First-principles data

Fr2RhF5 [P4/mmm], -2% biaxial strain in the (001) plane | r2SCAN | volume: 22.4 Å³ per atom
SnSrZn [P6_3/mmc] | r2SCAN | volume: 28.2 Å³ per atom
S2Se2TeZn5 [I-4m2] | HSE06 | volume: 22.9 Å³ per atom
BeCd2STe2 [Cm] | r2SCAN | volume: 27.2 Å³ per atom